Simulation summary

- (101̄4)-oriented MgCl₂ surface, reaction Mg* + NMe3(g) → Mg(NMe3)* at a top Mg atom (originally bonded to 5 Cl), 1.56 nm² surface cell: ωB97M-V//r2SCAN+rVV10 (remark: not checked against measurements) ΔE_uptake of the ligand -1.21 eV
- pristine TiN(100), surface N atom (bonded to 5 Ti, and to Si of the adsorbate; 0.3 Å above the adsorbate-free surface's top heavy atom) beside the adsorbed product of the step SiMe3Cl → SiMe3* + Cl*, coverage 0.86 × 10¹⁴ cm⁻²: PBEsol ΔSCF on r2SCAN+rVV10 geometries (remark: its lab check passed, but had no case like this; the product may have lower forms) Fermi-referenced N 1s XPS binding energy calibrated to a single measured peak 397.70 eV, N 1s CLS relative to the substrate component 0.27 eV
- amorphous In-Ga-Zn oxide (In:Ga:Zn = 3:1:2), In atom (bonded to 5 O; 4.00 Å from the defect) at an O vacancy (charge 0; the missing O was bonded to 2 In and 1 Ga; nearest metals In at 1.7 Å, In at 1.9 Å, Ga at 2.3 Å, In at 3.3 Å and In at 3.7 Å): r²SCAN (remark: such values missed their lab check, which had only other elements; a learned potential made the glass; it may ionize in a larger cell) ¹¹⁵In C_Q -205 MHz, asymmetry ηQ of the quadrupole coupling tensor 0.60
- cubic intermetallic IrAl (space group #221), Clᵢ, HCl and H₂ partial pressures of 1 bar each, compound formation neglected: RPBE on rescaled r2SCAN geometries (remark: not checked against measurements; the real crystal is probably full of vacancies, unlike this ideal one; the small cell strains the interstitial, raising its energy) common logarithm of the equilibrium Cl-to-host atom ratio in solid solution at 100 °C -124.9, common logarithm of the equilibrium Cl-to-host atom ratio in solid solution at 400 °C -71.4, common logarithm of the equilibrium Cl-to-host atom ratio in solid solution at 800 °C -46.5
- reaction AlH(Cp)* → Al(Cp)* + H* on Al-terminated RuAl(100): r2SCAN+rVV10//rev-vdW-DF2 (remark: the same calculation in rev-vdW-DF2 missed its lab check; the top lies below the separated reactants or products) activation energy from the adsorbed reactant 0.90 eV
- gaseous CoH2F, name: fluorodihydridocobalt: r2SCAN-D4//ωB97X-D3(BJ) (remark: not checked against measurements; the double hybrid and the other functionals disagree; a ground state's spin is unsure; a species has a lower, rearranged form) vertical ionisation energy (VIE) 9.69 eV
- adsorbed CH₃ on the Al-terminated (001) surface of θ-CuAl₂, surface cell area 1.46 nm²: optB88-vdW//rev-vdW-DF2 (remark: not checked against measurements; at best metastable in rev-vdW-DF2; may be far too high, as forms that rebuild the surface were set aside) average E_ads at 10.9 adsorbates/nm², negative for exothermic adsorption -1.80 eV
- Si dangling bond back-bonded to three Si atoms near the Si₂N₂O/Si(001) interface, 1.0 Å into the Si from interface 2, total charge 0, reaction: Si• + H2 → Si-H + H: r2SCAN+rVV10 (remark: one path at one site in one model; the released atom ends up bonded, not free; an end point may not be fully relaxed; the path dips below its end; the same calculation in HSE06 missed its lab check) barrier height for the reverse reaction 0.85 eV, energy difference between final and initial states, E_f − Ei -0.06 eV
- loss of neutral TiCl₃ on electron ionization of gaseous TiCl₃(OSiH₃) to leave a rearranged SiH₃O⁺ cation and 2 free electrons: r2SCAN-D4//ωB97X-D3(BJ) (remark: not checked against measurements) thermochemical threshold at 0 K 11.22 eV
- pair of neutral Co and Bi atoms in vacuum, lowest state found, referenced to the free atoms: scalar-relativistic CCSD(T) (remark: not checked against measurements; lacks spin-orbit coupling, which matters here) interaction energy at a separation of 1 Å 196.7 eV, interaction energy at a separation of 1.1 Å 126.3 eV, interaction energy at a separation of 1.4 Å 33.79 eV, interaction energy at a separation of 1.5 Å 21.28 eV, interaction energy at a separation of 1.6 Å 13.13 eV, interaction energy at a separation of 2.2 Å -0.529 eV
- polar Pca2₁ phase of Hf₀.₅Zr₀.₅O₂ with 6.25 cat.% Nb and N on 3.12% of anion sites, stress-free, single Hf₁₅Zr₁₅Nb₂O₆₂N₂ special quasirandom structure, collective polarization reversal through the nonpolar tetragonal intermediate: HSE06 on r2SCAN+rVV10 geometries calculated energy band gap (at the transition state) 4.67 eV
- L1₁-ordered PtCu, monocrystalline, zero surface specularity, mean over crystallographic orientations: RPBE + a Boltzmann size-effect model (remark: not checked against measurements; its bulk resistivity comes from a calculation that missed its lab check) resistivity at 295 K for a film thickness of 5 nm 12.9 micro-ohm cm, resistivity at 295 K for a film thickness of 10 nm 8.63 micro-ohm cm, resistivity at 295 K for a film thickness of 20 nm 6.29 micro-ohm cm, resistivity at 295 K for a film thickness of 50 nm 4.78 micro-ohm cm
- adsorbed WCl₅ on bare Cu(111), adsorbed as the whole molecule, 1.14 per square nanometre: r2SCAN+rVV10 closest bonding distance of adsorbate W to surface Cu 2.55 Å, closest bonding distance of adsorbate Cl to surface Cu 2.35 Å, largest Δr(W–Cl) upon adsorption 0.274 Å
- gaseous OsF, name: osmium monofluoride: ωB97M-V//ωB97X-D3(BJ) Os 6s character of the added electron's orbital in the geometry-optimised anion 78 %, Os 5d character of the added electron's orbital in the geometry-optimised anion 19 %, RMS orbital radius of the additional electron in the relaxed negative ion 1.9 Å
- Cl–Si(100)(2×1) with one Si–Cl bond per dimer atom, C atom (in C7H6O; bonded to H, O and C, and to Si of the surface) of reacted benzaldehyde (inserted into a surface Si-Si bond), coverage 0.85 × 10¹⁴ cm⁻²: r2SCAN ΔSCF on r2SCAN+rVV10 geometries (remark: its lab check passed, but had no case like this; other products may be lower) C 1s core-electron binding energy (CEBE) from the adsorbate-free substrate's vacuum level on a scale anchored to one measured line 290.98 eV
- a-InGaZnO₄ obtained at a quenching rate of 270 K ps⁻¹, O atom (bonded to 3 In; 3.69 Å from the defect) at an O vacancy holding one H (charge -1; as H on metal; the missing O was bonded to 1 In, 1 Ga and 2 Zn; nearest metals Zn at 1.7 Å, Zn at 1.8 Å, Ga at 1.8 Å, In at 2.6 Å and Zn at 3.3 Å): LAK on r2SCAN geometries (remark: such values missed their lab check; a learned potential made the glass; it may ionize in a larger cell; metals trap two of the electrons, and in HSE06 such forms are almost never as stable as charge +1) ¹⁷O NMR quadrupolar coupling parameter C_Q 4.33 MHz